## Ti4Pd3PtGe4 in P-43m
PET-OMat-S (machine-learned potential) results
energy of formation: -0.68 eV per atom

## cubic MnIrCo4 in No. 216
r2SCAN+rVV10 results
remark: doubtful: it includes the strain energy of another functional's geometry
energy of formation: -0.08 eV per atom

## orthorhombic Zr2Nb2CN3 in No. 65
SCAN results
remark: doubtful: it includes the strain energy of another functional's geometry
energy of formation: -1.39 eV per atom

## orthorhombic AlIn3AsBi3 in No. 25
HSE06 results
energy of formation: -0.12 eV per atom

## tetragonal In6PAs3Sb2 in No. 115
PBEsol results
energy of formation: -0.13 eV per atom

## rhombohedral In2Ga2SbN5 in No. 160
r²SCAN results
energy of formation: 0.03 eV per atom

## CsKAg2Te2 in P-3m1
PBEsol results
energy of formation: -0.62 eV per atom

## tetragonal Y4AuZn in No. 123
SCAN+rVV10 results
energy of formation: -0.51 eV per atom

## monoclinic InAlPSb in No. 6
PBEsol results
energy of formation: -0.18 eV per atom

## tetragonal Na2RaSnSe4 in No. 121
r2SCAN+D3(BJ) results
energy of formation: -1.32 eV per atom

## Pt2CuZn in Pmmm
TM results
energy of formation: -0.36 eV per atom

## Nb2Mo2CN3 in Pm
SevenNet-l3i5 (machine-learned potential) results
energy of formation: -0.59 eV per atom

## monoclinic Pb6Se3S2 in No. 12
PET-OMat-S (machine-learned potential) results
energy of formation: -0.41 eV per atom

## Mg6S5 in C2/m
N12 results
energy of formation: -1.05 eV per atom

## Er2BiS2 in I4/mmm
SevenNet-l3i5 (machine-learned potential) results
remark: doubtful: it relaxed to a cell whose proportions differ from the given one's by over 8%
energy of formation: -1.33 eV per atom

## tetragonal Sn3Si2 in No. 141
MACE-MPA-0 (machine-learned potential) results
energy of formation: 0.13 eV per atom